Simulation summary

Within SCAN, CaIr5 (P6/mmm) (at the lattice parameters of CaCo5) is found to have a density of states within about 0.2 eV of the Fermi level of 0.971 states/eV per atom. Ti5Co4Al (P4/mmm) (-1% equibiaxial strain in (110)) was studied in DFT-PBEsol (remark: doubtful), where its density of states within about 0.2 eV of the Fermi level equals 1.044 states/eV per atom, its spin polarisation near the Fermi level equals 8.79 % and its energy relative to the unstrained cell equals 2.276 meV/atom. Within DFT (r2SCAN), PdCu2Zn2 (R-3m) is found to have a density of states within about 0.2 eV of the Fermi level of 0.232 states/eV per atom. Within hybrid DFT (HSE06), CrB-type YGe is found to have a density of states within about 0.2 eV of the Fermi level of 0.392 states/eV per atom, a mean Fermi velocity of 5.751 10⁵ m/s, a shear modulus (Hill average) of 60.77 GPa, a Young's modulus (Hill average) of 147.0 GPa, a Poisson's ratio (Hill average) of 0.210 and a longitudinal speed of sound in a polycrystal of 5.285 km/s. Co2NiAl4 (R-3m) was studied in DFT-PBEsol, where its density of states within about 0.2 eV of the Fermi level equals 0.423 states/eV per atom, its shear modulus (Hill average) equals 94.56 GPa, its Young's modulus (Hill average) equals 236.0 GPa, its elastic constant C11 equals 296.3 GPa, its elastic constant C12 equals 99.34 GPa and its elastic constant C13 equals 87.23 GPa. Within DFT (r2SCAN), PbGe3 (P-4m2) ((110) biaxial strain, ε∥ = +1%, ε⊥ = 0) is found to have a density of states within about 0.2 eV of the Fermi level of 0.089 states/eV per atom, an energy relative to the unstrained cell of 1.761 meV/atom and a mean in-plane stress, positive in tension of 1.183 GPa. BaSr2Hg4 (Immm) (-1.5% equibiaxial strain in (001)) was studied in DFT-PBEsol, where its density of states within about 0.2 eV of the Fermi level equals 0.747 states/eV per atom, its energy relative to the unstrained cell equals 1.812 meV/atom and its mean in-plane stress, positive in tension equals -0.620 GPa. Cr2Fe5Pd3 (P2/m) was studied in DFT-PBEsol (remark: doubtful), where its density of states within about 0.2 eV of the Fermi level equals 0.992 states/eV per atom, its spin polarisation near the Fermi level equals -20.26 % and its largest spin moment on one atom equals 2.857 μB. Within TM, CoPtNi2Si5 (Imm2) (+1.5% equibiaxial strain in (001)) is found to have a density of states within about 0.2 eV of the Fermi level of 0.397 states/eV per atom. ScPd2Ga4 (R-3m) (+1% [11-20] uniaxial strain) was studied in DFT-PBEsol, where its density of states within about 0.2 eV of the Fermi level equals 0.329 states/eV per atom, its energy relative to the unstrained cell equals 0.567 meV/atom and its uniaxial stress, positive in tension equals 1.125 GPa. ScTa2Ga4 (I4/mmm) was studied in LDA+SOC, where its density of states within about 0.2 eV of the Fermi level equals 0.386 states/eV per atom. Y2MnPt4As3 (P-4m2) was studied in DFT (LDA), where its density of states within about 0.2 eV of the Fermi level equals 0.648 states/eV per atom, its spin polarisation near the Fermi level equals 18.37 % and its largest spin moment on one atom equals 3.483 μB. RuNb3C2N2 (P3m1) (at the lattice parameters of TaNb3C2N2) was studied in r²SCAN+rVV10, where its density of states within about 0.2 eV of the Fermi level equals 0.438 states/eV per atom. SrCuMnGe2 (I-4m2) (+3% uniaxial strain along [001]) was studied in PBEsol+SOC, where its density of states within about 0.2 eV of the Fermi level equals 0.558 states/eV per atom, its largest spin moment on one atom equals 3.146 μB and its largest orbital moment on one atom, in size equals 0.013 μB. Ru3Ge (Fm-3m) was studied in hybrid DFT (HSE06), where its density of states within about 0.2 eV of the Fermi level equals 0.393 states/eV per atom, its spin polarisation near the Fermi level equals 72.30 % and its largest spin moment on one atom equals 2.224 μB. Within DFT-PBEsol, La4NiPdN4 (Cmmm) (+2.4% equibiaxial strain in (001)) is found to have a density of states within about 0.2 eV of the Fermi level of 0.227 states/eV per atom, an energy relative to the unstrained cell of 14.60 meV/atom and a mean in-plane stress, positive in tension of 5.564 GPa. RuCo2Si4 (R-3m) was studied in DFT-PBEsol, where its density of states within about 0.2 eV of the Fermi level equals 0.488 states/eV per atom. Within LDA+SOC, La2BiAs (P4/mmm) is found to have a density of states within about 0.2 eV of the Fermi level of 0.129 states/eV per atom. Within r²SCAN+rVV10, CsCl-type TiIr (at 4 GPa) is found to have a density of states within about 0.2 eV of the Fermi level of 1.676 states/eV per atom. TiMnSe8 (P422) was studied in DFT (r2SCAN), where its density of states within about 0.2 eV of the Fermi level equals 0.178 states/eV per atom. Within DFT-PBEsol, Cs2KTiF6 (Fm-3m) (-1.5% equibiaxial strain in (111)) (remark: doubtful: the cells may be in different spin or electronic states, so their differences needn't come from the stated change) is found to have a density of states within about 0.2 eV of the Fermi level of 0.715 states/eV per atom and an energy relative to the unstrained cell of 0.633 meV/atom. Ta2TiSiC4 (P3m1) was studied in OFR2, where its density of states within about 0.2 eV of the Fermi level equals 0.477 states/eV per atom. Gd2AgZn (P4/mmm) (+1% equibiaxial strain in (001)) was studied in optB88-vdW+U+SOC, where its density of states within about 0.2 eV of the Fermi level equals 0.709 states/eV per atom, its largest spin moment on one atom equals 6.979 μB and its largest orbital moment on one atom, in size equals 0.005 μB. Within r²SCAN-L, Ti3Co2Au3 (P-62m) (+3.38% shear deformation between [11-20] and [0001]) is found to have a density of states within about 0.2 eV of the Fermi level of 0.734 states/eV per atom.